Task: estimate the r2SCAN with half a core hole result for an O atom (neighbours Ga at 1.88 Å (which has 5 O), Zn at 2.00 Å (5 O), In at 2.10 Å (5 O), In at 2.17 Å (5 O)) in InGaZnO₄ in the amorphous state (defect-free, quenched sample 1, 1 eV broadening, energy scale calibrated to ZnO's measured peak) (remark: not checked against measurements; a learned potential made the glass).
Answer: peak absorption cross section at the oxygen K edge (1st peak out of 2) 0.68 Mb and O K-edge XANES peak height (absolute cross section, 2nd of 2 peaks) 1.32 Mb

Task: estimate the r2SCAN with HSE06 band edges result for Crᵢ in t-ZrO₂ (remark: a lower state may be missing; less sure for a partly filled d or f shell; a charge may not be stable; the host's gap may be too narrow).
Answer: (3+/2+) CTL above the VBM 3.73 eV, (3+/2+) CTL below the CBM 1.98 eV, (2+/1+) CTL above the VBM 3.96 eV and (2+/1+) CTL below the CBM 1.75 eV

Task: estimate the hybrid DFT (HSE06) result for titanium substituting for hafnium near the interface of amorphous HfO₂ on amorphous SiO₂ (0.4 Å into the amorphous HfO2 from interface 2, at a site bonded to 7 O) (remark: one site in one model; the glass itself may hold the carrier; includes a wider rearrangement of the stack; not converged with the cell's size; this method missed its lab check).
Answer: Fermi level above the amorphous HfO₂ VBM at which charge states -1 and -3 have equal formation energy 4.67 eV, separation between the amorphous HfO₂ conduction-band edge and the -1/-3 trap level, EC − Et 0.89 eV, Fermi level above the amorphous SiO₂ VBM at which charge states -1 and -3 have equal formation energy 5.14 eV, separation between the amorphous SiO₂ conduction-band edge and the -1/-3 trap level, EC − Et 2.33 eV, Fermi level above the amorphous HfO₂ VBM at which charge states -3 and -4 have equal formation energy 5.20 eV and separation between the amorphous HfO₂ conduction-band edge and the -3/-4 trap level, EC − Et 0.35 eV

Q: What does RPBE give for the Rh adatom on fcc Rh(331) (in a larger cell of 180 sites, ideal cut) (remark: the same calculation in r2SCAN missed its lab check; a lower path may exist)?
A: The activation energy for migration across [1̄10] is 1.12 eV.

Q: What does r2SCAN on HSE06 geometries give for the (Au(Si)–N(Si)) defect complex in Si (charge 0, spin 1, about C3v symmetry, nucleus: Au with 3 Si at 2.41 Å, part of the defect and with the most spin) (remark: transition-metal guests' couplings missed their lab check; the ground state is unsure; the orbital term is left out, and may be large)?
A: The A_iso(¹⁹⁷Au) is -58.6 MHz and the gold-197 anisotropic hf parameter b (A∥ = a + 2b) is -10.5 MHz.

Q: What does optB88-vdW on rev-vdW-DF2 geometries give for an ordered monolayer of the thiol C4H10S (R-SH → RS* + ½ H2, R = butyl) on (111) face of bare gold (remark: this kind of calculation missed its lab check; without the metal adatoms that real thiolates bind; without the herringbone reconstruction)?
A: The most favourable monolayer density in terms of energy per molecule (of 3.92, 4.58 and 5.49) is 4.58 molecules/nm².

Task: estimate the B2GP-PLYP-D3(BJ)//ωB97X-D3(BJ) result for the gas-phase dissociative ionization e⁻ + CF3C≡CH → CF2CCH + F⁺ + 2 e⁻ (parent molecule: 3,3,3-trifluoropropyne) (remark: this method's mean absolute error is over its lab check's limit).
Answer: 0 K thermochemical limit for the reaction 22.30 eV

Q: What does r2SCAN on HSE06 geometries give for the (Ge(Si)–P(Si)) defect complex in quartz (SiO₂) [#154] (charge 0, spin 1/2, about C1 symmetry, nucleus: Si with 4 O at 1.60 to 1.62 Å, 3.19 Å from the atom with the most spin) (remark: this charge is never the stable one)?
A: The spin-up minus spin-down electron count in the atom's Voronoi cell is 0.007 electrons.

Q: What does r2SCAN+rVV10 give for a slab model of the orthorhombic Pca21 HfO₂ (011) surface (free-standing, 12 cation layers) (polar axis c, with 3 H2O taken up on each face and 1 × (H⁺ taken off on the positive face and H⁺ added on the negative face) per 37 Å² cell) (remark: the same calculation in HSE06 missed its lab check; some molecules are loosely bound and turn easily; sensitive to the arrangement of H; the k-mesh can miss a band edge)?
A: The E_vac − E_VBM(bulk) at the positive polar surface is 6.62 eV and the bulk-based ionization potential (IP) of the negative polar face is 6.53 eV.

Task: estimate the HSE06 on r2SCAN geometries result for an O atom (bonded to 1 Ga and 3 Zn at 1.89 to 2.08 Å) in non-crystalline Ga-Zn oxide of metal composition Ga:Zn = 1:5 (defect-free, quenched sample 2) (remark: such values missed their lab check; a learned potential made the glass).
Answer: ¹⁷O NMR quadrupolar coupling parameter C_Q -2.30 MHz

Q: What does ωB97X-D3(BJ) give for gaseous TeF3⁻ (singlet, anion of: tellurium trifluoride)?
A: The zero-point energy is 0.129 eV.

Task: estimate the PBEsol + Boltzmann transport with a constant mean free path result for half-Heusler MgNiBi (r2SCAN structure) (remark: the same calculation in r2SCAN missed its lab check).
Answer: low-field Hall coefficient R0 at T = 295 K 2.00 ×10⁻¹⁰ m³/C

Task: estimate the r2SCAN+rVV10 result for wurtzite AlN with Sc on 41.7% of the cation sites ((0001) film at +1% biaxial strain, one quasi-random Al28Sc20N48 cell).
Answer: unit-cell volume per cation site 23.63 Å3, axial ratio c/a 1.463, ⟨u⟩ 0.4090 and (σxx + σyy)/2 with z along the plane normal, tensile positive 2.0 GPa

Task: estimate the r2SCAN+rVV10 result for SiH₄ on a GaN(0001) slab with 75% as many Cl as top Ga atoms (coverage 0.95 per nm², intact) (remark: the slab has an unscreened polarization field).
Answer: shortest adsorbate-surface Si(ads)···Cl(surf) contact (non-bonded) 3.65 Å and largest Δr(Si–H) upon adsorption 0.002 Å

Task: estimate the detailed balance with unit sticking on rev-vdW-DF2 result for AlFI₂ adsorbed on the Al-terminated Al₃Ta(110) surface (remark: this method missed its lab check on binding energies).
Answer: log10 of the thermal desorption rate constant k_des in s⁻¹ at 200 °C -9.8, log10 of the thermal desorption rate constant k_des in s⁻¹ at 300 °C -5.0 and log10 of the thermal desorption rate constant k_des in s⁻¹ at 400 °C -1.7

Task: estimate the ωB97X-D3(BJ) result for gaseous YOBr⁻ (doublet, anion of: bromooxoyttrium).
Answer: harmonic normal-mode frequency no. 1 of 3 counted from the lowest 123 cm-1, harmonic normal-mode frequency no. 2 of 3 counted from the lowest 220 cm-1 and harmonic normal-mode frequency no. 3 of 3 counted from the lowest 816 cm-1